DFT results

B2GP-PLYP-D3(BJ)//ωB97X-D3(BJ) run on the gas-phase ion-pair formation e⁻ + Sb(CF3)Cl2 → SbCl2⁺ + CF3⁻ + e⁻ (remark: not checked against measurements) finished: minimum energy thermochemically required for the reaction at 0 K = 8.82 eV
rev-vdW-DF2//r²SCAN+rVV10 run on 4H-SiC(0001) with each outermost Si atom capped by a single OH, reaction O-H* + MoF6 → O-MoF5* + HF, 0.98 nm² cell (remark: not checked against measurements; on the hexagonally stacked one of this polytype's two terraces) finished: ΔE_r for forming the adsorbed products from the non-interacting reactants = -0.25 eV, reaction energy between isolated reactants and isolated products = 0.14 eV, desorption energy E_des of the gas-phase product = 0.39 eV
HISS run on O vacancy in the near-interface region of crystalline monoclinic HfO2(001) on amorphous SiO2, 1.7 Å into the monoclinic HfO2 from interface 2, at a site bonded to 3 Hf (remark: one site in one model; the same calculation in HSE06 missed its lab check) finished: disproportionation energy U_eff for 2 D^q → D^(q+1) + D^(q−1), q = 0 = 1.58 eV, disproportionation energy U_eff for 2 D^q → D^(q+1) + D^(q−1), q = -1 = -0.07 eV
HSE06 run on H at an interstitial site in amorphous In-Ga-Zn oxide (In:Ga:Zn = 3:1:2 at. ratio), 168-atom sample no. 7, Fermi level at the conduction band minimum, against ½H2 (remark: a learned potential made the glass; not checked against measurements) finished: formation energy of the most favorable site in the +1 charge state = -1.31 eV, formation energy at the most stable site in charge state -1 (hydride only at charge -1) = 0.48 eV
HSE06 run on cuprite copper(I) oxide, substitutional As impurity at the Cu site (remark: spin-orbit coupling matters here, and is left out) finished: charge-state transition level (+/0) referenced to the VBM = 0.40 eV, charge-state transition level (+/0) under the CBM = 1.63 eV, charge-state transition level (0/−) referenced to the VBM = 1.53 eV, charge-state transition level (0/−) under the CBM = 0.50 eV
harmonic transition-state theory on rev-vdW-DF2 run on reaction SiCl3CH3* → CH3* + SiCl3* on Si-terminated PtSi(011) (axes b < a < c) (remark: this method missed its lab check on barriers) finished: log10 of the forward rate constant in s⁻¹ at 200 °C = -4.8, log10 of the forward rate constant in s⁻¹ at 300 °C = -1.8, log10 of the forward rate constant in s⁻¹ at 400 °C = 0.3, log10 k_b (s⁻¹ per site, unit coverages) at 300 °C = -12.7, common logarithm of the reaction probability per molecule striking the surface from the gas at 300 °C = -14.7
r2SCAN run on cubic gallium(III) arsenide, H–H complex (H_{i}–H_{i}), charge 0, Cs but nearly D2d symmetry, local vibrational mode: the 2nd highest of 4, mainly a rattling of the whole H2 molecule finished: mode frequency (harmonic) = 712 cm^-1, harmonic wavenumber for a supercell of 64 lattice sites with single-k-point sampling = 712 cm^-1, harmonic vibrational frequency of the doubly deuterated defect (both H → D) = 506 cm^-1
LDA run on wurtzite AlN with Si on 4.17% of the cation sites and C on 4.17% of the anion sites, stress-free, one quasi-random Al46Si2C2N46 cell, single domain (remark: the same calculation in r2SCAN+rVV10 missed its lab check) finished: piezoelectric charge constant d33 = 5.9 pm/V, piezoelectric charge constant d31 = -2.4 pm/V, piezoelectric charge constant d15 = -3.0 pm/V, d33,f (clamped film, along c) = 4.47 pm/V
r²SCAN + spin-orbit coupling run on CsCl-type LuHg, r2SCAN structure finished: Sharvin conductance per unit area through the (001) plane = 0.508 ×10¹⁵ S/m², Sharvin conductance per unit area through the (110) plane = 0.601 ×10¹⁵ S/m², Sharvin conductance per unit area through the (111) plane = 0.642 ×10¹⁵ S/m²
ωB97M-V/SMD//B3LYP-D4 run on the aqueous cleavage of the Ti-O bond of TiF3-OTi(OH)3 (a cluster model of TiO2) by HF2⁻, 3 further explicit waters, etchant at 1 mol/L, a path on which the metal first binds the new group (remark: this method missed its lab check; the metal has fewer neighbors than in many solids, so may react far more easily than its film; the metal may hold too few waters; ωB97M-V's barriers on metals are below measured ones; forms with a further bridge, which can be much lower, were left out) finished: overall free-energy barrier ΔG‡ (25 °C, largest climb from the reactants or any earlier minimum) = 44.4 kJ/mol, log10(k_Eyring/s⁻¹) per bond at 25 °C with 1 mol/L etchant = 5.0
rev-vdW-DF2 on r²SCAN+rVV10 geometries run on SiO2 with an amorphous structure, reaction Si-O + HBr → Si-Br + H-O of one molecule with one Si-O bond, at one 1.62 Å bond picked as typical, with the attacked Si bonded to 4 O, and the leaving O to 2 Si at an angle of 128° to the bond (remark: the same calculation in r2SCAN+rVV10 missed its lab check on reaction energies; a learned potential made the glass) finished: ΔE_rxn (vs. free molecule + empty glass, negative = favourable) = 1.19 eV
LAK on r²SCAN geometries run on InGaZnO4 in a low-density amorphous state at 5.24 g/cm³, Ga atom (bonded to 4 O at 1.80 to 1.89 Å) (the higher in coupling of 2 such), defect-free, quenched sample 2 (remark: such values missed their lab check; a learned potential made the glass) finished: C_Q (e²qQ/h) of ⁷¹Ga = 28.1 MHz